Computed values

When CaCu₃Ge (space group #63) is calculated with DFT (r2SCAN), the ΔEf is -0.20 eV/atom. When Sc₆Co₂Ni (space group #71) is calculated with DFT (r2SCAN), the ΔEf is -0.19 eV/atom. We ran r2SCAN+rVV10 on C₁₀H₆N₄O₄ (space group #14) and found that its ΔEf is -0.03 eV/atom. When FeCo2Pt (space group I4/mmm) is calculated with DFT (r2SCAN), the ΔEf is -0.11 eV/atom. When Cu₂Si₂AsP₃ (space group #5) is calculated with DFT (r2SCAN), the ΔEf is -0.14 eV/atom. We ran r2SCAN+U on K₂NaCo₂F₇ (space group #5) and found that its ΔEf is -2.69 eV/atom. When Sr₂PdIn₃ (space group #194) is calculated with DFT (r2SCAN), the ΔEf is -0.60 eV/atom. We ran DFT (r2SCAN) on Hf4GaC2As (space group P-6m2) and found that its ΔEf is -0.96 eV/atom. We ran DFT (r2SCAN) on Ca2Co3Ir2B4 (space group Fmmm) and found that its ΔEf is -0.42 eV/atom. When ScHf2As3 (space group C2/m) is calculated with DFT (r2SCAN), the ΔEf is -1.27 eV/atom. When Mg₃Au₃Al₂ (space group #193) is calculated with DFT (r2SCAN), the ΔEf is -0.51 eV/atom. We ran DFT (r2SCAN) on NiBi₂ (space group #12) and found that its ΔEf is 0.02 eV/atom.